{"formula": "hexagonal tantalum nitride TaN", "sg": "P-6m2", "case": "substitutional Sn impurity at the N site, rich limits set by the pure elements or spontaneous vacancies, ignoring other compounds", "xc": "RPBE on r²SCAN geometries", "remark": "not checked against measurements; may not be converged with the cell's size", "solution energy (Ta-rich, Sn from bulk Sn) [eV]": 9.37, "solution energy (N-rich, Sn from bulk Sn) [eV]": 11.26}
{"formula": "bulk solid phase of NiCl2", "sg": "R-3m", "case": "etch reaction NiCl2(s) + 2 Hacnac(g) → Ni(acnac)2(g) + 2 HCl(g) (acnac = 4-iminopent-2-en-2-olate)", "xc": "RPBE//r²SCAN+rVV10", "remark": "only r2SCAN+rVV10 has a lab check's verdict", "overall reaction energy per atom removed [eV]": 0.31}